Within transition-state theory on r2SCAN+rVV10 (no better than guessing on published processes), the initial uptake of HfCl4 after the inhibitor (dimethylamino)trimethylsilane (100 Pa; a layer with a one-molecule gap in each cell wherever it stays) on bare Cu(111) versus amorphous Si2N2O with 1.7 NH2, 3.4 OH and 3.4 NH per nm² (p_precursor = 10 Pa) (remark: this method missed its lab check on sticking probabilities; first steps on ideal surfaces, not a film's selectivity; one patch of a glass that a learned potential made; the limits are for a further step that takes 1 s or no time; the slab has a lower form; this approach missed its lab check on selectivity) is found to have a lower limit of log10 of the uptake rate on Cu(111) over that on Si2N2O (150 °C) of -2.7, a lower limit of log10 of the uptake rate on Cu(111) over that on Si2N2O (250 °C) of -4.5, a lower limit of log10 of the uptake rate on Cu(111) over that on Si2N2O (350 °C) of -5.6, a upper limit of log10 of the uptake rate on Cu(111) over that on Si2N2O (150 °C) of 0.3, a upper limit of log10 of the uptake rate on Cu(111) over that on Si2N2O (250 °C) of 1 and a upper limit of log10 of the uptake rate on Cu(111) over that on Si2N2O (350 °C) of 1.6.